Simulation summary

| Formula | Space group | Method | Remark | Result |
|---|---|---|---|---|
| C12H8MnN2Se3Sn | P-1 | r2SCAN+rVV10 | - | shear modulus 5.1 GPa; Young's modulus 13.4 GPa; Poisson ratio 0.31; density 2.58 g/cm³; hydrostatic bulk modulus 11.3 GPa; universal anisotropy index 3.7 |
| Sr2Pt3AuGe4 | P-4m2 | DFT-r2SCAN | - | unscreened plasma energy of free electrons 4.76 eV; least unscreened plasma energy over polarisations 2.92 eV; lowest plasmon 13.73 eV; plasmonic quality −ε1/ε2 at 633 nm 0.70; sunlight absorbed by an opaque piece 36 %; daylight through a 10 nm film 37 % |
| La3CoGe | P2_1/m | DFT-r2SCAN | - | elastic constant (C44) 5.4 GPa; elastic constant (C55) 8.6 GPa; elastic constant (C66) 26.0 GPa; elastic constant (C15) -0.4 GPa; elastic constant (C25) 0.1 GPa; elastic constant (C35) -5.2 GPa |
| Y3IrSi3 | C2/m | DFT-r2SCAN | metallic, and in good metals electrons carry most of the heat | bulk over shear modulus 1.46; longitudinal sound speed 5.70 km/s; transverse sound speed 3.42 km/s; mean sound speed 3.78 km/s; Debye temperature 413 K; minimum lattice thermal conductivity 0.94 W/(m K) |
| C11H21N2O5P | P21 | r2SCAN+rVV10 | - | formation energy -0.40 eV/atom |
| Cu2Au5Al2 | P1 | DFT-r2SCAN | - | formation energy -0.20 eV/atom |
| La2NiTe | R-3m | r2SCAN+rVV10 | - | mean Bader charge (La) 1.39 e; mean Bader charge (Ni) -1.52 e; mean Bader charge (Te) -1.27 e |
| YScZr2As4 | P2/m | DFT-r2SCAN | - | plasma frequency 4.55 eV; rms Fermi velocity 6.17 ×10⁵ m/s; resistivity times mean free path 15.6 ×10⁻¹⁶ Ω m²; lowest plasma frequency 4.23 eV; highest plasma frequency 4.77 eV; resistivity times mean free path along best axis 14.4 ×10⁻¹⁶ Ω m² |
| Rb2PbThSe4 | P2/m | r2SCAN+rVV10 | - | theoretical least direct gap with spin-orbit coupling 2.16 eV |
| Li2NpF8 | I4/mmm | r2SCAN+U | - | energy above hull 145 meV/atom; density 5.00 g/cm³ |
| PaIrAl5 | P4/mmm | DFT-r2SCAN | - | resistivity times mean free path along worst axis 36.7 ×10⁻¹⁶ Ω m² |
| Rb3Li2PdF9 | P-3m1 | DFT-HSE06 | - | theoretical least direct gap 3.92 eV; theoretical band gap with spin-orbit coupling 3.82 eV |